First-principles data

When Cu2SiSe3 (space group Cmc21) is calculated with HSE06, the enthalpy of formation is -0.42 eV atom⁻¹.